Task: estimate the an optimally tuned hybrid (PBE-based) result for PbLiOCl (space group C2/m).
Answer: tuned share of exact exchange at short range 43.4 % and spread of the Wannier function that it's tuned on 1.76 Å²

Task: estimate the r2SCAN result for cesium manganese oxide (Cs₃MnO₃) (space group P1̄).
Answer: density 5.05 g/cm³, energy above competing phases -46 meV/atom and cohesive energy 3.62 eV/atom

When CaMgC2O6 (R-3) is measured, the density is 2.87 g/cm³ (dolomite).
Q: What does r2SCAN give for dolomite (CaMgC₂O₆)?
A: The density is 2.88 g/cm³ and the cohesive energy is 5.93 eV/atom.

Task: estimate the r2SCAN+rVV10 result for V6SeS11 (space group Pm).
Answer: largest atomic moment 1.03 μB